First-principles data

We ran r2SCAN on a (102)-oriented surface of monoclinic H1 S2 V1 (space group P21/m) and found that its surface formation energy is 0.19 J m-2. We ran r2SCAN on a (20-3)-oriented surface of monoclinic cesium bismuth selenide (CsBi4Se7) (space group C2/m) and found that its surface formation energy is 0.22 J m-2. We ran r2SCAN+rVV10 on a (110)-oriented surface of orthorhombic As2 Ge1 K2 (space group Ibam) and found that its surface formation energy is 0.33 J m-2. We ran r2SCAN on a (11-3)-oriented surface of monoclinic titanium niobium carbide (Ti2NbC) (space group C2/m) and found that its surface formation energy is 2.10 J m-2.